We ran PBEsol on the band of the O-H stretch of weakly hydrogen-bonded OH bonded to Ru and Si (one mode per cell) at the reacting site after the step O-Ru(EtCp)* + N2H4 → O-Ru(NHNH2)* + EtCpH (earlier: Ru(EtCp)(dmpd) binds at O-H and loses dmpd as Hdmpd; dmpd = 2,4-dimethylpentadienyl) on low-cristobalite SiO₂(101) (single-silanol coverage: 4.9 nm⁻²) (cell covering 1.6 square nanometres) (remark: not checked against measurements; the product may have lower forms) and found that its absolute IR intensity A per cell (E-field perpendicular to the surface) is 1.7 km/mol.